Compound  Space group  measured  Theory  Result
Rb2K2BeP2  #160  -  DFT (LDA)  enthalpy of formation -0.4 eV per atom
tungsten  #66  W (phase not stated): band gap 0 eV (a metal, no gap)  hybrid DFT (HSE06)  calculated energy gap 0.0 eV